First-principles data

antiparallel PtSe2/GaSe heterobilayer with AbbA BaC stacking (PtSe2 on top), stacking notation starts at the bottom, capitals mark anions, common in-plane lattice imposed on the layers
functional: r2SCAN+rVV10
remark: not checked against measurements
valence band maximum relative to the vacuum above (at 0.21 of the way from Γ to K): -5.758 eV
share of the valence band maximum on layer 1 from the bottom: 45 %
share of the valence band maximum on layer 2 from the bottom: 55 %
conduction band minimum relative to the vacuum above (at 0.48 of the way from Γ to M): -4.400 eV
share of the conduction band minimum on layer 1 from the bottom: 5 %
share of the conduction band minimum on layer 2 from the bottom: 95 %

O-adsorbed Ge(100) (θ = 12.5 O/nm², clean starting surface: p(2×2), buckled dimers), removal of one surface atom as Ge(g), surface unit cell of 1.28 nm²
functional: RPBE//r2SCAN+rVV10
remark: not checked against measurements; a rebuilt layer, which a real surface needn't reach; an upper bound
removal energy (at the easiest site found, with any ligands taken from the surface): 4.77 eV

α-aluminum oxide (R-3c), interstitial oxygen, net spin moment: 0 μB for charge 0, 1 μB for charge -1
functional: hybrid DFT (HSE06)
remark: one charge is never the lowest (negative U); such barriers missed their lab check, and real ones can be far lower
classical capture barrier from the configuration-coordinate curves (hole capture at charge -1): 0.46 eV

the gas-phase dissociative electron attachment e⁻ + TiCl3(OiPr) → TiCl3 + OiPr⁻
functional: B2GP-PLYP-D3(BJ)//ωB97X-D3(BJ)
remark: not checked against measurements
thermochemical threshold energy at 0 K: 2.67 eV

layered Ruddlesden-Popper perovskite Ca2ZrO4, Pbca phase, (001) film at a biaxial misfit strain of -2%
functional: r2SCAN+rVV10
remark: not checked against measurements
share of O in the valence band edge: 0.94
share of Ca in the valence band edge: 0.05
share of Zr in the conduction band edge: 0.75
share of Ca in the conduction band edge: 0.18
share of O in the conduction band edge: 0.07

ligand-loss step Ir(cyclo[CH2CH2CHCHCH2CHCHCH])(ad) → cyclo[CH2CH2CHCHCH2CHCHCH](ad) + Ir(ad) on the Al/Ir-terminated (110) facet of IrAl
functional: r2SCAN+rVV10//rev-vdW-DF2
remark: the same calculation in rev-vdW-DF2 missed its lab check
activation barrier from the adsorbed reactant: 2.70 eV

clean Si(001)-2×1 (4-dimer supercell), reaction SiH4(g) → SiH3* + H* (dissociative adsorption) at the two atoms of one dimer (bare Si and bare Si), surface cell area 1.18 nm²
functional: r2SCAN+rVV10
remark: not checked against measurements
adsorption energy before reaction (negative if bound): -0.40 eV
reaction energy (from the separated reactants to the product): -2.23 eV

zinc telluride (F-43m), Ca replacing Zn at the coherent twin interface with (111) twin plane, rotational twin, charge state 0
functional: DFT (r2SCAN)
Bader charge of Ca (on the site nearest the fault plane): 1.45 e
distance from Ca to its nearest atom (on the site nearest the fault plane): 2.959 Å
Bader charge of Ca (far from the fault): 1.45 e
distance from Ca to its nearest atom (far from the fault): 2.957 Å
relaxation volume (far from the fault): 27.1 Å³

gas-phase dissociation SiF2(NEt2) → SiF2 + NEt2
functional: B2GP-PLYP-D3(BJ)//ωB97X-D3(BJ)
remark: not checked against measurements
bond dissociation energy at 0 K: 2.08 eV

gaseous GaOCl⁻, doublet, anion of: chlorooxogallium
functional: ωB97X-D3(BJ)
Ga-O distance: 1.716 Å
Ga-Cl distance: 2.321 Å
Cl-Ga-O angle: 125 degrees

boron impurity at the CSL Σ3 (111)[1-10] symmetric tilt boundary in face-centred cubic copper, one impurity atom per 0.66 nm²
functional: DFT (r2SCAN)
remark: not checked against measurements
free-surface segregation energy from an interstitial site in bulk Cu (negative if bound) (solute at its most stable site on either fracture surface): -0.36 eV

reaction NiCp2* → Ni(Cp)* + (Cp)* on Ni/Si-terminated NiSi(111)
functional: RPBE//rev-vdW-DF2
remark: the saddle has no imaginary mode on a rigid slab; the saddle is mainly another motion than the bond's breaking
activation barrier from the adsorbed reactant: 1.57 eV
energy of the transition state relative to the gas-phase reactant: 0.90 eV

amorphous form of In2O3, O atom (bonded to 3 In; 2.94 Å from the defect) at interstitial H (charge -1; as H on metal; nearest metals In at 1.7 Å, In at 2.0 Å, In at 3.0 Å, In at 3.1 Å and In at 3.1 Å)
functional: LAK on r2SCAN geometries
remark: such values missed their lab check; a learned potential made the glass; usually not the lowest form at this charge; includes a lasting rearrangement of the glass
quadrupole coupling C_Q of ¹⁷O: 5.21 MHz

freestanding (101)-oriented tetragonal Hf0.5Zr0.5O2 (P42/nmc) thin film with a thickness of 6 cation layers, indexed on a 3.6 × 3.6 × 5.2 Å cell, Hf and Zr in alternate planes, bare, doped with 1 Sr for Hf and 1 O vacancy per 45 Å² cell, dopants in the second cation layer
functional: LDA on r2SCAN+rVV10 geometries
remark: not checked against measurements; the doped film is only metastable
solution energy (taking up rock-salt SrO and giving off monoclinic HfO2): -0.829 eV per Sr
change on doping in the vacuum-level step (face near the dopants minus far face): -0.87 eV

solid Os(C7H8)(C6H8) (C7H8 has SMILES Cc1ccccc1, C6H8 has SMILES C1=CCCC=C1), hypothetical P-1 molecular crystal with 2 formula units in the primitive cell, packing taken from the Ru analog
functional: r2SCAN-D4//rev-vdW-DF2
remark: the same calculation in rev-vdW-DF2 missed its lab check on differences between like compounds; melting and decomposition are ignored; this method overstates metal-organics' vapor pressures, on average over tenfold
log10 of the vapor pressure in Pa (25 °C): 0.7
log10 of the vapor pressure in Pa (50 °C): 1.9
log10 of the vapor pressure in Pa (100 °C): 3.8
log10 of the vapor pressure in Pa (150 °C): 5.3
sublimation temperature at a vapor pressure of 1 Torr: 328 K

decomposition of surface-bound Si2H6 to surface-bound SiH3SiH2 and H on Rh(111) with 6.0 coadsorbed Cl atoms per nm², 1.01 nm² surface supercell
functional: harmonic transition-state theory on optB88-vdW//rev-vdW-DF2
remark: the same calculation in rev-vdW-DF2 missed its lab check on clean surfaces' barriers; it may split as it lands; the saddle has no imaginary mode on a rigid slab; the saddle is mainly another motion than the bond's breaking
log10 of the forward rate constant in s⁻¹ (200 °C): 11.6
log10 of the forward rate constant in s⁻¹ (300 °C): 11.6
log10 of the forward rate constant in s⁻¹ (400 °C): 11.6

amorphous form of InGaZnO4, O atom (bonded to 1 In, 2 Ga and 1 Zn at 1.86 to 2.33 Å), sample 4, generated by quenching, no defect introduced
functional: r2SCAN with semicore states
remark: such values missed their lab check; a learned potential made the glass
quadrupole coupling C_Q of ¹⁷O: 3.17 MHz

amorphous SiO2 network, one NO molecule, at the minimum-energy site of one simulation cell, centre 3.02 Å from the closest atom of the guest-free glass, closest contact N···O = 2.86 Å
functional: r2SCAN+rVV10
remark: not checked against measurements; a learned potential made the glass; the search can miss sites where the gas takes an electron or reacts
solution energy (from the free gas, negative if bound): -0.36 eV
zero-point correction to the solution energy: 0.03 eV

dissociative electron attachment to gas-phase InHBr yielding InBr⁻ + H
functional: PBE0-D3(BJ)//ωB97X-D3(BJ)
remark: not checked against measurements
thermochemical threshold energy at 0 K: 0.21 eV

CO2* → CO* + O* on the Si-terminated (10-11) surface of hexagonal MoSi2
functional: RPBE//rev-vdW-DF2
remark: the reactant is unbound in this method, so this means little
activation barrier from the adsorbed reactant: 0.23 eV

Pca2_1 HfO2 (111) slab in vacuum (5 cation layers), polar axis along c, 2 H2O adsorbed on each surface per 45 Å² cell
functional: r2SCAN+rVV10
remark: not checked against measurements; sensitive to the arrangement of H; the k-mesh can miss a band edge
electron affinity (from the bulk band edge, polarization's positive face): 1.44 eV
electron affinity (from the bulk band edge, polarization's negative face): 3.08 eV

4H-silicon carbide, manganese-for-silicon substitution, -2 charge state with 5 unpaired electrons, at the Si k site of the 4H polytype, orientationally averaged, excluding scattering by free carriers
functional: PBEsol (partly with r2SCAN force constants) + T-matrix and Boltzmann transport
remark: the same calculation in r2SCAN missed its lab check on dopants that give free carriers; the defect's scattering is probably a little low; leaves out scattering by the defect's spin or reorientation
lattice thermal conductivity at 300 K (1e17 defects/cm³): 424 W/(m K)
lattice thermal conductivity at 300 K (1e18 defects/cm³): 409 W/(m K)
lattice thermal conductivity at 300 K (1e19 defects/cm³): 339 W/(m K)
lattice thermal conductivity at 300 K (1e20 defects/cm³): 198 W/(m K)
lattice thermal conductivity at 300 K (1e21 defects/cm³): 90.1 W/(m K)

c-boron phosphide, tungsten-for-boron substitution, in the q = -1 charge state
functional: HSE06 (partly with r2SCAN force constants) + T-matrix
remark: not checked against measurements; from a small supercell, whose images affect the defect strongly
resonant phonon-scattering frequency: 3.2 THz

amorphous gallium zinc oxide with an atomic Ga:Zn ratio of 1:1, O vacancy (charge +1; the missing O was bonded to 1 Ga and 3 Zn; nearest metals Ga at 1.9 Å, Zn at 2.5 Å, Zn at 2.6 Å, Zn at 2.7 Å and Ga at 3.6 Å)
functional: HSE06 on r2SCAN geometries
remark: not checked against measurements; a learned potential made the glass; this form is never the stable one in HSE06
standard deviation of the whole ESR pattern from In, Ga and H hyperfine splittings: 132.0 mT
standard deviation of the whole ESR pattern from In, Ga and H hyperfine splittings (without the nucleus that adds most): 2.9 mT
participation ratio of the spin (as a share of a cell of about 160 atoms): 0.022

self-standing CeO2(110) film of 8 cationic layers derived from the bulk Fm-3m fluorite structure, clean surface
functional: r2SCAN+rVV10
remark: not checked against measurements
mean cation Bader charge in cation layer 1 (counted from the surface, mean of both faces): 2.31 e
mean cation Bader charge in cation layer 2 (counted from the surface, mean of both faces): 2.38 e
mean cation Bader charge in cation layer 3 (counted from the surface, mean of both faces): 2.38 e
mean cation Bader charge in cation layer 4 (counted from the surface, mean of both faces): 2.38 e

cobalt disilicide (Fm-3m), Ti_i diffusion
functional: PBEsol on r2SCAN geometries
remark: not checked against measurements
migration barrier (in all three dimensions): 3.11 eV
solution energy at the highest saddle (against bulk Ti): 1.92 eV

CuAu-ordered GaAlAs2 (P-4m2), Sb on Al's site, an ordered alloy
functional: hybrid DFT (HSE06)
distance from the Sb atom to its nearest neighbour, As (charge +2): 2.59 Å
displacement of the Sb atom from the lattice site (charge +2): 0.01 Å

the gas-phase reaction GaH2(NEtMe) → GaH + HNEtMe
functional: ωB97M(2)//PBE0-D3(BJ)
remark: not checked against measurements
reaction enthalpy at 298 K: 119.3 kJ/mol

free pair of neutral magnesium and tungsten atoms, lowest state found, E(AB) − E(A) − E(B)
functional: scalar-relativistic r2SCAN
remark: not checked against measurements; lacks spin-orbit coupling, which matters here
interaction energy (0.9 Å apart): 164.9 eV
interaction energy (1 Å apart): 108.6 eV
interaction energy (1.1 Å apart): 72.04 eV
interaction energy (1.2 Å apart): 47.53 eV
interaction energy (1.3 Å apart): 31.63 eV
interaction energy (1.4 Å apart): 21.55 eV

clean Ru(0001), reaction C6H6N* + NH3 → aniline + NH2* at a full inhibitor layer of aniline (bound by aniline → C6H6N* + ½ H2; 1.9 per nm²), 1.57 nm² surface unit cell
functional: r2SCAN+rVV10
Bader charge of the reacting H atom at the transition state: 0.52 e

fluorine-on-oxygen substitutional defect in amorphous indium-gallium-zinc oxide (In:Ga:Zn molar ratio of 3:2:1), parent site O, CN = 4: Ga (1.97 Å), In (2.12, 2.19, 2.22 Å)
functional: hybrid DFT (HSE06)
remark: a learned potential made the glass; not checked against measurements; one site in one model
transition level below conduction band (+1/-1): -1.40 eV

zb-Ga0.75Sc0.25N:Y with Y on 8.33% of cation sites, cell and ions relaxed to zero stress, single Ga32Sc12Y4N48 SQS cell
functional: r2SCAN+rVV10
remark: not checked against measurements
energy relative to the wurtzite phase: 70.8 meV per formula unit